{"formula": "CuNCl", "sg": "P3m1", "xc": "r2SCAN+D3", "calculated bandgap energy [eV]": 0.6}